First-principles data

r2SCAN predicts that EuGeLi2S2Se2 [C2] has a Vzz(Li) of 0.183 ×10²¹ V/m², a ηQ(Li) of 0.05, a Li NQCC (absolute value) of 0.177 MHz, a highest zero-field quadrupole resonance frequency of the Li nuclei of 0.089 MHz, a Vzz(Eu) of -2.93 ×10²¹ V/m² and a ηQ(Eu) of 0.57.
r2SCAN gives YScIn [I4mm] a Vzz(Y) of -0.58 ×10²¹ V/m², a ηQ(Y) of 0.00, a Vzz(Sc) of 0.37 ×10²¹ V/m², a ηQ(Sc) of 0.00, a Sc NQCC (absolute value) of 1.99 MHz and a highest zero-field quadrupole resonance frequency of the Sc nuclei of 0.426 MHz.
r2SCAN predicts that As2BaO8Pt [C2/m] has a Vzz(Ba) of -16.3 ×10²¹ V/m², a ηQ(Ba) of 0.08, a Ba NQCC (absolute value) of 93.0 MHz, a highest zero-field quadrupole resonance frequency of the Ba nuclei of 46.5 MHz, a Vzz(As) of -7.18 ×10²¹ V/m² and a ηQ(As) of 0.02.
r2SCAN predicts that Au2BiGe2 [I4/mmm] has a Vzz(Ge) of -1.89 ×10²¹ V/m², a ηQ(Ge) of 0.00, a Ge NQCC (absolute value) of 8.94 MHz, a highest zero-field quadrupole resonance frequency of the Ge nuclei of 1.49 MHz, a Vzz(Bi) of -25.4 ×10²¹ V/m² and a ηQ(Bi) of 0.00.
r2SCAN predicts that AlGe4Ni2Sc4 [C2/m] has a Vzz(Ni) of -0.95 ×10²¹ V/m², a ηQ(Ni) of 0.45, a Ni NQCC (absolute value) of 3.74 MHz, a highest zero-field quadrupole resonance frequency of the Ni nuclei of 1.93 MHz, a Vzz(Al) of -0.68 ×10²¹ V/m² and a ηQ(Al) of 0.72.
r2SCAN gives TiNiPd6 [P4/mmm] a Vzz(Ti) of -1.38 ×10²¹ V/m², a ηQ(Ti) of 0.00, a Ti NQCC (absolute value) of 8.22 MHz, a highest zero-field quadrupole resonance frequency of the Ti nuclei of 1.76 MHz, a Vzz(Ni) of 2.01 ×10²¹ V/m² and a ηQ(Ni) of 0.00.
r2SCAN predicts that C2La2N4O [C2/c] has a Vzz(La) of -12.7 ×10²¹ V/m², a ηQ(La) of 0.81, a La NQCC (absolute value) of 63.2 MHz, a highest zero-field quadrupole resonance frequency of the La nuclei of 12.6 MHz, a Vzz(C) of -4.09 ×10²¹ V/m² and a ηQ(C) of 0.07.
r2SCAN+rVV10 predicts that Cs4AgI2Cl [P2/m] has a Vzz(Ag) of 0.63 ×10²¹ V/m², a ηQ(Ag) of 0.99, a Vzz(Cl) of 0.31 ×10²¹ V/m², a ηQ(Cl) of 0.94, a Cl NQCC (absolute value) of 0.617 MHz and a highest zero-field quadrupole resonance frequency of the Cl nuclei of 0.351 MHz.
r2SCAN gives CoMnMo [Imma] a Vzz(Mo) of -2.49 ×10²¹ V/m², a ηQ(Mo) of 0.64, a Mo NQCC (absolute value) of 1.32 MHz, a highest zero-field quadrupole resonance frequency of the Mo nuclei of 0.371 MHz, a Vzz(Mn) of 2.04 ×10²¹ V/m² and a ηQ(Mn) of 0.38.
r2SCAN+rVV10 predicts that C4H6O7Sr [P21] has a Vzz(Sr) of 3.61 ×10²¹ V/m², a ηQ(Sr) of 0.86, a Sr NQCC (absolute value) of 26.6 MHz and a highest zero-field quadrupole resonance frequency of the Sr nuclei of 4.16 MHz.
r2SCAN predicts that Be8Re3Ta [P3m1] has a Vzz(Ta) of -7.13 ×10²¹ V/m², a ηQ(Ta) of 0.00, a Ta NQCC (absolute value) of 547 MHz and a highest zero-field quadrupole resonance frequency of the Ta nuclei of 117 MHz.
r2SCAN predicts that cubic O3SrTc has a Vzz(Sr) of 0.00 ×10²¹ V/m², a Vzz(Tc) of 0.00 ×10²¹ V/m², a Vzz(O) of 7.37 ×10²¹ V/m², a ηQ(O) of 0.00, an O NQCC (absolute value) of 4.56 MHz and a highest zero-field quadrupole resonance frequency of the O nuclei of 1.37 MHz.
r2SCAN gives Ca2InMg3Pt2 [Cm] a Vzz(In) of -5.33 ×10²¹ V/m², a ηQ(In) of 0.24, an In NQCC (absolute value) of 99.4 MHz and a highest zero-field quadrupole resonance frequency of the In nuclei of 16.5 MHz.
r2SCAN+rVV10 predicts that Cl6Ga2Pb [C2/c] has a Vzz(Pb) of -11.9 ×10²¹ V/m², a ηQ(Pb) of 0.87, a Vzz(Ga) of -12.1 ×10²¹ V/m², a ηQ(Ga) of 0.40, a Ga NQCC (absolute value) of 49.9 MHz and a highest zero-field quadrupole resonance frequency of the Ga nuclei of 25.6 MHz.
r2SCAN predicts that MgNi3Ti2 [P4/mmm] has a Vzz(Mg) of -1.14 ×10²¹ V/m², a ηQ(Mg) of 0.00, a Mg NQCC (absolute value) of 5.50 MHz, a highest zero-field quadrupole resonance frequency of the Mg nuclei of 1.65 MHz, a Vzz(Ti) of 0.89 ×10²¹ V/m² and a ηQ(Ti) of 0.00.
r2SCAN gives BeCdGe2P4 [I-4] a Vzz(P) of -7.76 ×10²¹ V/m² and a ηQ(P) of 0.85.
r2SCAN+U predicts that F6Fr2NaV [C2/m] has a Vzz(Na) of -0.024 ×10²¹ V/m², a ηQ(Na) of 0.47, a Na NQCC (absolute value) of 0.061 MHz and a highest zero-field quadrupole resonance frequency of the Na nuclei of 0.032 MHz.
r2SCAN predicts that CaCuF5 [C2/c] has a Vzz(Ca) of 1.83 ×10²¹ V/m², a ηQ(Ca) of 0.90, a Ca NQCC (absolute value) of 1.81 MHz, a highest zero-field quadrupole resonance frequency of the Ca nuclei of 0.353 MHz, a Vzz(Cu) of 6.96 ×10²¹ V/m² and a ηQ(Cu) of 0.90.
r2SCAN+rVV10 predicts that As2Cl2Hg6I [P-1] has a Vzz(As) of 6.97 ×10²¹ V/m², a ηQ(As) of 0.62, an As NQCC (absolute value) of 52.4 MHz, a highest zero-field quadrupole resonance frequency of the As nuclei of 27.8 MHz, a Vzz(I) of -25.2 ×10²¹ V/m² and a ηQ(I) of 0.99.
r2SCAN gives Cu3NaS4Ti [P-43m] a Vzz(Na) of 0.00 ×10²¹ V/m², a Vzz(Cu) of -1.32 ×10²¹ V/m², a ηQ(Cu) of 0.00, a Cu NQCC (absolute value) of 7.04 MHz, a highest zero-field quadrupole resonance frequency of the Cu nuclei of 3.52 MHz and a Vzz(Ti) of 0.00 ×10²¹ V/m².
r2SCAN+U+rVV10 predicts that Br8Co2CsPb [R-3] has a Vzz(Co) of 0.60 ×10²¹ V/m², a ηQ(Co) of 0.00, a Co NQCC (absolute value) of 6.12 MHz and a highest zero-field quadrupole resonance frequency of the Co nuclei of 1.31 MHz.
r2SCAN gives CaGa5Ru [P4/mmm] a Vzz(Ca) of -0.76 ×10²¹ V/m², a ηQ(Ca) of 0.00, a Ca NQCC (absolute value) of 0.749 MHz and a highest zero-field quadrupole resonance frequency of the Ca nuclei of 0.160 MHz.
r2SCAN gives ordered Ba0.5Sr0.5Cu2 [Immm] a Vzz(Ba) of -6.60 ×10²¹ V/m², a ηQ(Ba) of 0.12, a Ba NQCC (absolute value) of 37.7 MHz, a highest zero-field quadrupole resonance frequency of the Ba nuclei of 18.9 MHz, a Vzz(Sr) of -3.61 ×10²¹ V/m² and a ηQ(Sr) of 0.11.
r2SCAN+rVV10 predicts that CuI4KSr [P21/m] has a Vzz(K) of -0.71 ×10²¹ V/m², a ηQ(K) of 0.49, a K NQCC (absolute value) of 1.04 MHz, a highest zero-field quadrupole resonance frequency of the K nuclei of 0.539 MHz, a Vzz(Sr) of 4.09 ×10²¹ V/m² and a ηQ(Sr) of 0.65.
r2SCAN predicts that alpha-AlBaCaF7 has a Vzz(Ba) of 8.14 ×10²¹ V/m², a ηQ(Ba) of 0.62, a Ba NQCC (absolute value) of 46.4 MHz, a highest zero-field quadrupole resonance frequency of the Ba nuclei of 24.7 MHz, a Vzz(Al) of -0.30 ×10²¹ V/m² and a ηQ(Al) of 0.67.
r2SCAN predicts that Ag3AsSe3 [R3c] has a Vzz(Ag) of -13.2 ×10²¹ V/m², a ηQ(Ag) of 0.60, a Vzz(As) of -13.9 ×10²¹ V/m², a ηQ(As) of 0.00, an As NQCC (absolute value) of 104 MHz and a highest zero-field quadrupole resonance frequency of the As nuclei of 52.2 MHz.
r2SCAN predicts that MgGaF5 [C2221] has a Vzz(Mg) of -0.69 ×10²¹ V/m², a ηQ(Mg) of 0.73, a Mg NQCC (absolute value) of 3.33 MHz, a highest zero-field quadrupole resonance frequency of the Mg nuclei of 0.921 MHz, a Vzz(Ga) of -5.95 ×10²¹ V/m² and a ηQ(Ga) of 0.24.
r2SCAN gives Ag2Au10Sr [Fmmm] a Vzz(Sr) of 0.36 ×10²¹ V/m², a ηQ(Sr) of 0.95, a Sr NQCC (absolute value) of 2.63 MHz, a highest zero-field quadrupole resonance frequency of the Sr nuclei of 0.404 MHz, a Vzz(Ag) of 7.85 ×10²¹ V/m² and a ηQ(Ag) of 0.71.
r2SCAN predicts that Pt3SbSn2 [Cmcm] has a Vzz(Sn) of 7.56 ×10²¹ V/m² and a ηQ(Sn) of 0.13.
r2SCAN+rVV10 gives SiSe [C2] a Vzz(Si) of -3.76 ×10²¹ V/m², a ηQ(Si) of 0.72, a Vzz(Se) of -35.6 ×10²¹ V/m² and a ηQ(Se) of 0.22.
r2SCAN predicts that Ni6RhPt5 [Immm] has a Vzz(Rh) of 2.37 ×10²¹ V/m² and a ηQ(Rh) of 0.29.
r2SCAN+rVV10 gives C14H10N2 [P21/c] a Vzz(N) of -8.10 ×10²¹ V/m², a ηQ(N) of 0.16, a N NQCC (absolute value) of 4.00 MHz and a highest zero-field quadrupole resonance frequency of the N nuclei of 3.16 MHz.